First-principles data

Task: estimate the rev-vdW-DF2 result for the formation of COOH* and H* from HCOOH* on the Rh(111) slab with EtCp preadsorbed at a surface density of 1.9 nm⁻² (slab cell with a surface area of 1.57 nm²).
Answer: transition-state C–H bond length for the bond being broken 1.19 Å, rigid-slab imaginary frequency at the first-order saddle point, given as a positive number 196 cm-1, net charge on the adsorbate at the saddle point (Bader partitioning) -0.35 e and zero-point vibrational energy correction to the forward reaction barrier -0.05 eV

Task: estimate the rev-vdW-DF2 result for the reaction Ir(acac)3* → Ir(CH₃C(O)CC(CH₃)O)(acac)2* + H* on Ir(211) precovered with 1.1 acac per nm² (1.82 nm² cell, acac: acetylacetonate).
Answer: transition-state C–H bond length for the bond being broken 1.63 Å, rigid-slab imaginary frequency at the first-order saddle point, given as a positive number 934 cm-1, net charge on the adsorbate at the saddle point (Bader partitioning) -0.24 e and zero-point vibrational energy correction to the forward reaction barrier -0.20 eV

Q: What does rev-vdW-DF2 give for the reaction Ni(dmap)* → Ni(CH3N(CH3)CH2C(CH3)O)* + H* on Al-terminated Ni2Al3(10-11) (dmap: 1-dimethylamino-2-propoxide)?
A: The transition-state C–H bond length for the bond being broken is 2.18 Å, the rigid-slab imaginary frequency at the first-order saddle point, given as a positive number is 205 cm-1, the net charge on the adsorbate at the saddle point (Bader partitioning) is -3.01 e and the zero-point vibrational energy correction to the forward reaction barrier is -0.23 eV.

Task: estimate the rev-vdW-DF2 result for the elementary step Ru(C2H5)Cp(CO)2* → Ru(CH3CH)Cp(CO)2* + H* on the Ru(10-15) surface precovered with 8.9 NH species per nm² (slab cell with a surface area of 1.69 nm²).
Answer: transition-state C–H bond length for the bond being broken 1.48 Å, rigid-slab imaginary frequency at the first-order saddle point, given as a positive number 762 cm-1, net charge on the adsorbate at the saddle point (Bader partitioning) -1.10 e and zero-point vibrational energy correction to the forward reaction barrier -0.18 eV